DFT results

compound; symmetry; system; functional; density of states within about 0.4 eV of the Fermi level [states/eV per atom]
Mg₇Ga₄; P6̄m2, #187; neutral Ga vacancy (10-fold site), 33-atom cell; HSE06; 0.269